Computed values

Compound	Space group	Case	Theory	Remark	Enthalpy relative to the P42/nmc structure [meV/atom]
TiS2 (titanium disulphide)	P6_3/mmc, #194	pressure: 4 GPa	PW91	doubtful: it includes the strain energy of another functional's geometry	-157.4